First-principles data

At the GGA-PBE level, zinc blende ZnS (F-43m, No. 216) ((001) plane strained biaxially by -1.2%) shows a lowest zone-centre optic mode frequency (negative when imaginary) of 265.6 cm-1, a direction-averaged optical dielectric constant of 5.919, a n_∞ (orientational average) of 2.433 and a refractive index difference n_e − n_o of 0.021. In the lab, unstrained ZnS (cubic, F-43m) shows a refractive index of 2.36 (polycrystal, at 600 nm, CVD, hot isostatically pressed, multispectral grade). In the lab, unstrained ZnS (sphalerite, F-43m) shows an electronic permittivity of 5.2. In the lab, unstrained ZnS (wurtzite, P63mc) shows a size of the birefringence of 0.02.
At the PET-OMAD-S (machine-learned potential) level, BaAlSi (P-6m2, No. 187) ((0001) in-plane biaxial strain of -1.5%, no out-of-plane cell relaxation) shows a lowest zone-centre optic mode frequency (negative when imaginary) of 98.99 cm-1.
At the GGA-PBEsol level, HfSnO4 (Cm) shows a lowest zone-centre optic mode frequency (negative when imaginary) of 82.64 cm-1, a direction-averaged optical dielectric constant of 4.057 and a n_∞ (orientational average) of 2.014.
According to GGA-PBE, ZnCd2Se2Te (P3m1, No. 156) has a lowest zone-centre optic mode frequency (negative when imaginary) of 31.48 cm-1.